[PBEsol] NbMoS4, sheet, on the lattice of NbMoSe4: avg. NN distance r_NN = 2.433 angstrom, distance between the outermost atomic planes = 3.036 angstrom, mean S-site bond distance (CN = 3) = 2.451 angstrom